First-principles data

r²SCAN run on Mo3Nb2Ta2 (space group R-3m, #166) finished: interband ε2 (3 eV) = 22, interband ε2 (5 eV) = 20
r²SCAN run on Li2O40P12Pb9 (space group P-1, #2) finished: formation energy = -2.19 eV/atom
r²SCAN run on P3Pd7 (space group R-3, #148) finished: shear modulus = 28.9 GPa, Young's modulus = 82.0 GPa, Poisson ratio = 0.42, density = 9.42 g/cm³, hydrostatic bulk modulus = 162 GPa, universal anisotropy index = 0.88 [measured: P3Pd7 (rhombohedral, R3): density 9.53 g/cm³ (X-ray density, X-ray diffraction)]
r²SCAN run on O10Pu4U (space group I4/m, #87) finished: volume = 13.2 Å³/atom
r²SCAN run on Na6TeO6 (space group R-3) finished: volume = 12.9 Å³/atom
r2SCAN+rVV10 run on K2PmPuTe4 (space group P2/m, #10) finished: formation energy = -1.57 eV/atom
r²SCAN run on Ru2YZr (space group Fm-3m, #225) finished: formation energy = -0.51 eV/atom
r2SCAN+rVV10 run on AcAgS2 (space group P-421m, #113) finished: hole mass (in the ab plane) = 1.3 m_e, hole mass (along c) = 0.73 m_e
r²SCAN run on Bi6O12Tc (space group P-1, #2) finished: electron effective mass = 1.80 m_e
r²SCAN run on CuFeSb2 (space group P-3m1, #164), recoil-free γ-ray resonance absorption by antimony-121 finished: isomer shift against InSb (Sb) = -0.52 mm/s, quadrupole coupling (Sb) = -4.61 mm/s, field gradient Vzz (Sb) = 10.5 ×10²¹ V/m², field gradient's asymmetry (Sb) = 0.26
r²SCAN run on LaNi3Zn9 (space group C2/m, #12) finished: unscreened plasma energy of free electrons = 3.98 eV, least unscreened plasma energy over polarisations = 3.57 eV, lowest plasmon = 12.97 eV, plasmonic quality −ε1/ε2 at 633 nm = 0.18, sunlight absorbed by an opaque piece = 35 %, daylight through a 10 nm film = 22 %
r2SCAN+rVV10 run on 3R-Ta2CS2 (space group R-3m) finished: resistivity times mean free path along worst axis = 118 ×10⁻¹⁶ Ω m²